First-principles data

crystal	space group	system	theory	remark	result
Au2Cu2Sn	P4/mbm	(100) slab, 6.9 Å film	PET-OMat-S (machine-learned potential)	-	surface energy σ 0.78 J/m^2
Ca2Pd4CuAs3	P-4m2	neutral Pd vacancy (site 1 of 3), 30-atom cell	HSE	-	D(E) averaged from about 0.4 eV below to about 0.4 eV above EF 0.387 states/eV per atom
KTaO3	Pm-3m	Ag substituting for Ta, 1 in 8	r²SCAN	-	a 3.996 Å; ⟨dNN⟩ (dopant site, 6-fold coordination) 2.057 Å; relative change in volume per atom 0.446 %
NbCu2Zn3	P4/mmm	(110) surface, 4.0 Å film	r2SCAN+SOC	-	electron work function 4.36 eV
La2Ta2O5Se2	I4/mmm	(101) surface, 12.0 Å film	SOGGA	-	calculated band gap 0.00 eV
MgSc2Au4In	R-3m	(11-20) surface, 7.0 Å film	r2SCAN+SOC	doubtful: it includes the strain energy of another functional's geometry	surface energy σ 1.09 J/m^2
CaAu2SiSe4	I222	-	GGA-PBEsol	-	average volume per atom 24.8 Å³ per atom
SiC2N4	Pn-3m	-	r²SCAN	-	average volume per atom 20.9 Å³ per atom
Rb2NbCl6	Fm-3m	neutral Nb interstitial (Nb_i), 36-atom cell	HSE	-	D(E) averaged from about 0.4 eV below to about 0.4 eV above EF 0.260 states/eV per atom
Y2PtTe	R-3m	(10-10) slab, 10.6 Å film	HISS	-	electron work function 3.40 eV
PbSnSe2	P2/m	substitutional S on the Se site (S_Se) (site 4 of 4), 1 in 16	SevenNet-0 (machine-learned potential)	-	substitution energy 0.07 eV
CeRuAsO	P4/nmm	(100) slab, 8.1 Å film	GGA-PBEsol	-	surface energy σ 1.62 J/m^2
TaRh2Al	P4/mmm	(110) surface, 8.1 Å film	r²SCAN	-	electron work function 4.63 eV
NaCdPS4	I-4	-	TASK	-	orientationally averaged effective hole mass (harmonic average) 1.828 m₀
MgCd2SSe2	P3m1	(11-20) slab, 7.8 Å film	GGA-PBEsol	-	electron affinity 4.18 eV
Y2PdGa	P21/m	Cu substituting for Pd, 1 in 8	HSE	doubtful: the k-mesh, or the interpolation on it, may be too coarse	D(E) averaged from about 0.4 eV below to about 0.4 eV above EF 0.440 states/eV per atom
Ca2PdIn8	P4/mmm	substitutional Ti on the Ca site (Ti_Ca), 25% Ti	HSE03	-	D(E) averaged from about 0.4 eV below to about 0.4 eV above EF 0.375 states/eV per atom
Ti3ZnAl	Cmcm	(001) slab, 7.8 Å film	GGA-PBEsol	-	surface energy σ 1.94 J/m^2
Mg3Hf2	R-3m	substitutional W on the Hf site (W_Hf), 1 in 14	rVV10	-	D(E) averaged from about 0.4 eV below to about 0.4 eV above EF 0.680 states/eV per atom
ordered CdI1.25Br0.75	Pm	-	r2SCAN+D3(BJ)	-	orientationally averaged effective hole mass (harmonic average) 0.879 m₀; formation energy referenced to the R-3m phases of CdBr2 and CdI2 7.574 meV atom⁻¹
Al2Si2O7	C2/m	-	HSE	-	minimum nearest-neighbour distance 1.579 Å
Cs2TaBr6	P-3m1	-	LDA	-	calculated band gap 0.00 eV
Nb8V	I4/mmm	-	vdW-DF3-opt2	-	D(E) averaged from about 0.4 eV below to about 0.4 eV above EF 1.447 states/eV per atom
Mg2Au4AgZn	P4/mmm	substitutional In on the Mg site (In_Mg) (14-fold site), 1 in 8	HSE	-	substitution energy 0.70 eV
MAX-phase Nb2GaC	-	substitutional Hf on the Nb site (Hf_Nb), 1 in 16	GGA-PBEsol	-	D(E) averaged from about 0.4 eV below to about 0.4 eV above EF 0.393 states/eV per atom
Pt3Cu2	P-3m1	substitutional Zn on the Cu site (Zn_Cu), 1 in 14	HSE	-	substitution energy -1.08 eV
AuF2	Cmce	-	BEEF-vdW	doubtful: it relaxed to a cell whose proportions differ from the given one's by over 8%	D(E) averaged from about 0.4 eV below to about 0.4 eV above EF 0.437 states/eV per atom
ReSTe	F-43m	substitutional Ge on the Re site (Ge_Re), 1 in 16	HSE	doubtful: the moment doesn't fit the electron count, so bands are partly filled on this k-mesh	calculated maximum bandgap in the neighbourhood of the Fermi energy 0.381 eV; calculated highest occupied to lowest unoccupied eigenvalue gap 0.000 eV; cell spin magnetic moment 1.75 μ_B; maximum atom-resolved spin moment 0.623 μ_B
InHBr	C2/m	(001) slab, 13.4 Å film	MVS	-	ionization potential (IP) 5.41 eV
RuCo4In2Ga	I4mm	-	r²SCAN	doubtful: it includes the strain energy of another functional's geometry	ΔEf 0.11 eV per atom
Cr4Sn	I4/m	-	OFR2	-	calculated band gap 0.00 eV
Mg6STe4Se	C2	-	HSE	-	ρ_calc 4.486 g/cm^3; average nearest-neighbor distance ⟨dNN⟩ 2.754 Å; a 7.049 Å; cell parameter along the b axis 12.20 Å; unit-cell edge length c 6.994 Å; ∠(a, c) of the conventional cell 109.2 degrees